First-principles data

dissociative ionization of gaseous ZrF₃(NH₂) to ZrF₃⁺ + NH₂ + 2e⁻ by electron impact by ωB97M-V//ωB97X-D3(BJ) (remark: not checked against measurements) => thermochemical threshold energy at 0 K 12.24 eV
gas-phase dissociative electron attachment e⁻ + TiF4(NCMe) → TiF3(NCMe)⁻ + F, NCMe: acetonitrile by ωB97M-V//ωB97X-D3(BJ) (remark: not checked against measurements; a ground state's spin is unsure; spin-contaminated) => thermochemical threshold energy at 0 K 4.40 eV
gas-phase dissociative ionization e⁻ + SiH3(CH2Ph) → SiH3⁺ + CH2Ph + 2 e⁻ by CCSD(T)//ωB97X-D3(BJ) (remark: not checked against measurements) => thermochemical threshold energy at 0 K 11.31 eV
the gas-phase dissociative electron attachment e⁻ + SH(NEt2) → SH + NEt2⁻ by ωB97M-V//ωB97X-D3(BJ) (remark: not checked against measurements) => thermochemical threshold energy at 0 K 1.85 eV
gas-phase ion-pair formation e⁻ + SiH2(NCMe) → SiH2⁻ + MeCN⁺ + e⁻, NCMe: acetonitrile by r2SCAN-D4//ωB97X-D3(BJ) (remark: not checked against measurements) => thermochemical threshold energy at 0 K 11.45 eV
gas-phase dissociative electron attachment e⁻ + Ru(dmbd)(CO)2 → Ru(dmbd)(CO)⁻ + CO, dmbd: 2,3-dimethylbutadiene by r2SCAN-D4//ωB97X-D3(BJ) (remark: not checked against measurements) => thermochemical threshold energy at 0 K 1.32 eV
dissociative electron attachment to gas-phase ZnHCl yielding Cl⁻ and ZnH by r2SCAN-D4//ωB97X-D3(BJ) (remark: not checked against measurements) => thermochemical threshold energy at 0 K 1.03 eV
process e⁻ + CuCl(PH₃) → CuCl⁻ + PH₃ (DEA, gas phase) by PBE0-D3(BJ)//ωB97X-D3(BJ) (remark: not checked against measurements) => thermochemical threshold energy at 0 K 0.38 eV
gas-phase ion-pair formation e⁻ + Ni(CO)3(py) → Ni(CO)3⁻ + pyridine⁺ + e⁻, py: pyridine by PBE0-D3(BJ)//ωB97X-D3(BJ) (remark: not checked against measurements; the double hybrid and the other functionals disagree) => thermochemical threshold energy at 0 K 8.46 eV
process SiF₂ClI(g) + e⁻ → SiF₂Cl(g) + I⁺(g) + 2e⁻ by r2SCAN-D4//ωB97X-D3(BJ) (remark: not checked against measurements) => thermochemical threshold energy at 0 K 13.58 eV
dissociative electron capture by gaseous C₂F₅Cl to give CF₃CFCl⁻ and atomic fluorine, parent molecule: chloropentafluoroethane by PBE0-D3(BJ)//ωB97X-D3(BJ) (remark: not checked against measurements) => thermochemical threshold energy at 0 K 2.95 eV
gas-phase ion-pair formation e⁻ + Te(NMe2)(OH) → Te(NMe2)⁺ + OH⁻ + e⁻ by CCSD(T)//ωB97X-D3(BJ) (remark: not checked against measurements) => thermochemical threshold energy at 0 K 8.36 eV